{"compound": "free-standing (100) slab of tetragonal (P42/nmc) Hf0.5Zr0.5O2 with 8 cation layers", "system": "indexing cell: 3.6 × 3.6 × 5.2 Å, cation order: alternating Hf/Zr planes, NH3 coverage: 3 per 37 Å² cell on each face", "method": "r2SCAN+rVV10", "remark": "not checked against measurements", "average Bader charge of 3-fold coordinated surface O [e]": -1.32, "average bond length of surface OH bridging 3 metal atoms [angstrom]": 2.43, "mean Bader charge of surface μ_3-OH [e]": -0.72}